(110)-oriented silicon terminated with one hydrogen per topmost surface atom, reaction Si-H* + SiH3Me → Si-SiH2Me* + H2 (SiH3Me = methylsilane), 1.25 nm² surface unit cell by r2SCAN+rVV10 => H-H separation at the saddle point (bond formed in the reaction) 1.09 Å, Si-Si separation at the saddle point (bond formed in the reaction) 2.75 Å, shorter of the two scissile silicon–hydrogen bond distances at the transition state 1.70 Å, silicon–hydrogen distance in the transition state for the longer of the two such bonds broken in the reaction 1.90 Å, lower limit on the imaginary-mode wavenumber at the TS 1326 cm-1, ΔE_ZPE of the transition state with respect to the isolated reactants -0.04 eV
otherwise clean Si0.5Ge0.5(001)-2×1, strained to the lattice of Si (−2.0%), reaction H* + H* → H2(g) (recombinative desorption) at neighbouring atoms of two dimers in one row (Si-H and Ge-H), 2.36 nm² cell by r2SCAN+rVV10 (remark: one random arrangement of the alloy) => TS distance between the two H atoms that become bonded 0.85 Å, transition-state interatomic distance of the Si–H bond broken in the reaction 2.03 Å, transition-state interatomic distance of the Ge–H bond broken in the reaction 2.11 Å, lower bound on ν‡ (imaginary mode, absolute value) 291 cm-1
methyl-functionalized amorphous SiO2 (model of SiOCH) with 2.8 Si-CH3/nm² and 1.4 OH/nm², reaction O-H* + SiHCl3 → O-SiCl3* + H2, 1.45 nm² surface unit cell by r2SCAN+rVV10 (remark: one patch of a glass that a learned potential made; the slab may have a lower form) => H-H separation at the saddle point (bond formed in the reaction) 1.16 Å, dTS(Si–O) of the bond formed in the reaction 1.78 Å, O–H separation at the saddle point for the bond that breaks 1.12 Å, Si–H separation at the saddle point for the bond that breaks 1.65 Å, lower limit on the imaginary-mode wavenumber at the TS 1168 cm-1